crystal & space group & case & theory & remark & result \\
\hline
GaSF & R3m & freestanding sheet, 2-layer & DFT (LDA) & doubtful & electron affinity 3.89 eV \\
Hf2Zr2VS10 & C2/m & Zr-site Ti, substitution level 1/4 & r2SCAN+rVV10 & doubtful: it includes the strain energy of another functional's geometry & energy of substitution 0.91 eV \\
Ca4ZnSn2 & R-3m & neutral Ca vacancy (5-fold site), 28-atom cell, from the pure elements & PET-OMAD-S (machine-learned potential) & - & E_f 1.80 eV \\
AgAl7 & R-3m & (11-20) face, film 4.3 angstroms in thickness & MACE-MPA-0 (machine-learned potential) & - & surface energy γ 0.89 J/m^2 \\
TaNb9 & P4/mmm & (101) face, film 12.8 angstroms in thickness & rMS-RPBEl & - & WF 3.43 eV \\
Sr2Ag3AlSn4 & P-4m2 & neutral Sn vacancy (site 3 of 3), 30-atom cell, μ_i = μ_i(pure element) & DFT (r2SCAN) & - & E_f 1.50 eV \\
Hf5SSe9 & Cm & freestanding sheet, 1 ML & rev-vdW-DF2 & - & electron affinity 5.16 eV \\
NbMo2Se4Te2 & - & neutral Mo vacancy (next to 6 Se) in a sheet, periodic cell with 27 atoms & WC & - & WF 5.10 eV \\